DFT results

According to EAM (force field), the Ni5Pt4(100) surface (space group I4/mmm, #139) (thickness t = 11.7 Å) has a surface energy per unit area of 2.5 J/m2. At the DFT (r2SCAN) level, the (100) surface of BaFeRhP2 (space group I-4m2) (3.8 Å film) (remark: doubtful) shows a net magnetic moment μ of 0.5 μ_B/atom. According to DFT (PBEsol), the NiRb3O2(100) surface (space group P42/mnm, #136) (thickness t = 9.3 Å) has a surface energy per unit area of 0.4 J/m2. At the HSE12s level, the Al6Zn2Ni(10-10) surface (space group P-62m, #189) (thickness t = 11.9 Å) shows a calculated electronic band gap of 0.0 eV. At the DFT (PBEsol) level, silver on the ruthenium site in Cu2CoRu (space group P4/mmm, #123) (sublattice concentration 1/9) shows a DOS within ~0.4 eV of EF of 1.131 states/eV per atom, a spin polarization near the Fermi level of -34.52 % and a largest on-site spin moment of 1.742 μB. According to hybrid DFT (HSE06), MnK2I2Cl4 (space group I4/mmm, #139) has a calculated electronic band gap of 0.5 eV. At the PBEsol+DMFT level, a neutral vacancy on the chromium sublattice in CrAg2O2 (space group P-3m1, #164) (cell size N_atoms = 35) shows a largest paramagnetic-state d-shell local moment at long times of 2.462 μB and a highest instantaneous on-site magnetic moment of the d electrons of 2.742 μB. According to DFT (PBEsol), the (100) surface of CaRuRhC2 (space group I-4m2) (11.1 Å film) has a work function of 4.8 eV. At the DFT (PBEsol) level, ScZr3Ru4 (space group R-3m) shows a C33 of 285.6 GPa, a C44 of 105.1 GPa, a Poisson's ratio (Hill) of 0.299, a longitudinal wave speed cL in a polycrystal of 5.839 km s⁻¹, a transverse acoustic velocity vT in polycrystalline form of 3.124 km s⁻¹ and a Debye temperature from elastic constants of 406.9 K. According to rev-vdW-DF2, a neutral vacancy on the platinum sublattice in PtHfTe4 (space group P-3m1, #164) (relative to the pure elements, supercell of 24 atoms) (remark: doubtful: it includes the strain energy of another functional's geometry) has a formation energy E_f of 2.5 eV. According to DFT (r2SCAN), the (11-20) surface of MgCd4S5 (space group R3m) (4.1 Å film) has a surface energy per unit area of 0.4 J/m2. At the DFT (r2SCAN) level, a neutral hafnium-on-yttrium antisite in Hf2YN3 (space group Immm, #71) (cell size N_atoms = 30) shows a DOS within ~0.4 eV of EF of 0.265 states/eV per atom.